Calculated properties

Compound, Symmetry, Case, Method, Remark, Result
beta-silicon nitride, -, "point defect Os_{Si}, M_tot = 1 μ_B at q = -1, M_tot = 0 μ_B at q = -2, metastable state at q = -1", r²SCAN, one charge is never the lowest (negative U); the spin is unsure, ΔQ in the one-dimensional configuration coordinate diagram (-1/-2) 2.32 amu^½ Å; maximum displacement of any atom between the q = -1 and q = -2 geometries 0.15 Å
4H-SiC, P63mc, "C on Si's site next to interstitial H, on the quasi-cubic site of Si, net spin 1 μB at charge 0 and 0 μB at charge -1", DD-r2SCAN, -, ΔQ in the one-dimensional configuration coordinate diagram (0/-1) 1.04 amu^½ Å; maximum displacement of any atom between the q = 0 and q = -1 geometries 0.37 Å
diamond cubic Si, Fd-3m, "Pt on Si's site next to interstitial H, net spin 1 μB at charge 0 and 0 μB at charge -1", DD-r2SCAN, the spin is unsure, ΔQ in the one-dimensional configuration coordinate diagram (0/-1) 2.03 amu^½ Å; maximum displacement of any atom between the q = 0 and q = -1 geometries 0.13 Å
cubic indium(III) phosphide, #216, "point defect Au_{In}, total magnetic moment 3 μB for q = +1 and 2 μB for q = 0", r²SCAN, the spin is unsure; one charge would lose its carrier to a band, ΔQ in the one-dimensional configuration coordinate diagram (+1/0) 2.82 amu^½ Å; maximum displacement of any atom between the q = +1 and q = 0 geometries 0.12 Å
rutile germania, #136, "point defect Ti_{Ge}, total magnetic moment 0 μB for q = 0 and 1 μB for q = -1", HSE, -, ΔQ in the one-dimensional configuration coordinate diagram (0/-1) 0.94 amu^½ Å; maximum displacement of any atom between the q = 0 and q = -1 geometries 0.07 Å
wurtzite gallium(III) nitride, #186, "point defect Ti_{Ga}, total magnetic moment 0 μB for q = +1 and 1 μB for q = 0", HISS, -, ΔQ in the one-dimensional configuration coordinate diagram (+1/0) 1.15 amu^½ Å; maximum displacement of any atom between the q = +1 and q = 0 geometries 0.11 Å
diamond-cubic Ge, Fd-3m, "N on Ge's site next to a vacancy of Ge, net spin 1 μB at charge 0 and 0 μB at charge -1", DD-r2SCAN, the spin is unsure; depends on the cell's size, ΔQ in the one-dimensional configuration coordinate diagram (0/-1) 2.85 amu^½ Å; maximum displacement of any atom between the q = 0 and q = -1 geometries 0.22 Å
wurtzite aluminum nitride, #186, "point defect N_{Al}, M_tot = 0 μ_B at q = 0, M_tot = 1 μ_B at q = -1, metastable state at q = -1", HISS, -, ΔQ in the one-dimensional configuration coordinate diagram (0/-1) 3.75 amu^½ Å; maximum displacement of any atom between the q = 0 and q = -1 geometries 0.61 Å
interstitial O near the interface of HfO2/SiO2 on Si(001), -, "1.1 Å into the amorphous SiO2 from interface 1, the upper (001) face of Si against SiO2, bonded to 2 Si at charge 0, bonded to 2 Si at charge -2", HSE, one site in one model; one charge is only metastable; the defect moves or rebonds away from this site; not converged with the cell's size; its depth differs with its charge; this method missed its lab check; includes rebonding, ΔQ = (Σ mi ΔR_i²)^½ between charge states 0 and -1 20.5 amu^½ Å
corundum (aluminum oxide), -, "point defect Ru_{i}, M_tot = 1 μ_B at q = +3, M_tot = 0 μ_B at q = +2, metastable state at q = +2", r²SCAN, -, ΔQ in the one-dimensional configuration coordinate diagram (+3/+2) 0.99 amu^½ Å; maximum displacement of any atom between the q = +3 and q = +2 geometries 0.07 Å
interstitial H near the interfaces of the Hf0.5Zr0.5O2/SiO2/Si(001) structure, -, "2.8 Å into the amorphous SiO2 from interface 3, the second interface of SiO2 with Hf0.5Zr0.5O2, bonded to 1 O at charge +1, bonded to 1 Hf at charge -1", HSE, one site in one model; this method missed its lab check; includes rebonding, ΔQ = (Σ mi ΔR_i²)^½ between charge states +1 and -1 8.2 amu^½ Å
MgO (magnesia), #225, "point defect S_{O}, total magnetic moment 0 μB for q = +4 and 1 μB for q = +3", HSE, one charge is never the lowest (negative U); an unsure charge correction, ΔQ in the one-dimensional configuration coordinate diagram (+4/+3) 7.93 amu^½ Å; maximum displacement of any atom between the q = +4 and q = +3 geometries 1.03 Å